Formula, Space group, Case, Functional, Remark, Result
InHfZn, I4mm, -, GGA-PBEsol, -, "ρab (phonon-limited, 300 K) 17.56 uOhm cm; phonon-limited electrical resistivity ρc at 300 K 49.43 uOhm cm; total EPC strength λ 0.477; mean free path le of conduction electrons at 300 K 5.996 nm"
MgPd5, "Cmmm, No. 65", -1.2% equibiaxial strain in (001), HSE06, without LO-TO splitting, top zone-centre optical mode 259 1/cm
ZnFeP2O7, P1, -, SevenNet-l3i5 (machine-learned potential), -, volume per atom 11.8 Å³/atom
Rb2YBiS4, "P2/m, No. 10", under 4 GPa, HSE06, -, volume per atom 26.0 Å³/atom